Computed values

- MoCu8 (I4/mmm): r²SCAN (remark: doubtful: it includes the strain energy of another functional's geometry) formation energy 0.17 eV/atom
- Ba2Au2Zn (C2/m), +1.6% biaxial strain in the (001) plane: HSE03 calculated band gap 0.00 eV